Simulation summary

the Al3Fe2Si (100) surface [Fd-3m, no. 227] was studied in DFT-r2SCAN, where its specific surface energy equals 1.69 J/m^2.

The (10-11) surface of MgSi9C9 [P3m1] was studied in DFT-PBEsol (remark: may be polar), where its specific surface energy equals 3.44 J/m^2.

the Ba2Ir2O9Sr (10-11) surface [P6_3/mmc, no. 194] was studied in DFT-r2SCAN, where its specific surface energy equals 0.62 J/m^2.

Within DFT-r2SCAN, the InTe6Y3 (110) surface [I4_1/amd, no. 141] is found to have a specific surface energy of 0.28 J/m^2.